Simulation summary

When SrAs (space group P6_3/mmc) (gap: own, wavelength: 589, thickness: 500) is calculated with DFT-r2SCAN, the calculated height of the onset of absorption above the band gap is 0.23 eV, the calculated Kane energy of the transition across the least direct gap is 1.29 eV, the spread of the onset of absorption between polarisations is 0.47 eV, the absorption coefficient at 589 nm is 33.51 per μm, the limiting solar efficiency of a film 500 nm thick is 3.3 % and the refractive index at 589 nm is 2.87.

We ran an independent-particle absorption spectrum (r2SCAN+rVV10, shifted to HSE06's gap) on NbOCl2 (space group C2) (gap: HSE06, wavelength: 468, thickness: 500) and found that its calculated height of the onset of absorption above the band gap is 0.20 eV, its refractive index at 468 nm is 2.56 and its birefringence at 468 nm is 0.928.

We ran DFT-r2SCAN on HgGaAsS (space group R3m) (gap: own, wavelength: 589, thickness: 500) and found that its calculated height of the onset of absorption above the band gap is 0.20 eV, its calculated Kane energy of the transition across the least direct gap is 6.47 eV, its spread of the onset of absorption between polarisations is 0.46 eV, its absorption coefficient at 589 nm is 12.17 per μm and its limiting solar efficiency of a film 500 nm thick is 8.4 %.

When BaSbS3 (space group P2_1/c) (gap: G0W0, wavelength: 589, thickness: 500) is calculated with an independent-particle absorption spectrum (r2SCAN, shifted to G0W0's gap), the calculated height of the onset of absorption above the band gap is 0.07 eV, the refractive index at 589 nm is 2.33 and the birefringence at 589 nm is 0.069.

We ran an independent-particle absorption spectrum (r2SCAN, shifted to HSE06's gap) on B3AsSe6 (space group Pa-3) (gap: HSE06, wavelength: 589, thickness: 500) and found that its calculated height of the onset of absorption above the band gap is 0.18 eV, its refractive index at 589 nm is 2.34 and its birefringence at 589 nm is 0.000.

When IrReAs2Te2 (space group P2_1) (gap: HSE06, wavelength: 589, thickness: 500) is calculated with an independent-particle absorption spectrum (r2SCAN+rVV10, shifted to HSE06's gap), the calculated height of the onset of absorption above the band gap is 0.33 eV, the refractive index at 589 nm is 5.01 and the birefringence at 589 nm is 0.779.

When Li3YBi2Se2S4 (space group P-3m1) (gap: own, wavelength: 589, thickness: 500) is calculated with DFT-r2SCAN, the calculated height of the onset of absorption above the band gap is 0.45 eV and the calculated Kane energy of the transition across the least direct gap is 0.65 eV.

We ran an independent-particle absorption spectrum (r2SCAN, shifted to HSE06's gap) on Na3TaO4 (space group C2/m) (gap: HSE06, wavelength: 589, thickness: 500) and found that its calculated height of the onset of absorption above the band gap is 0.08 eV, its refractive index at 589 nm is 1.71 and its birefringence at 589 nm is 0.016.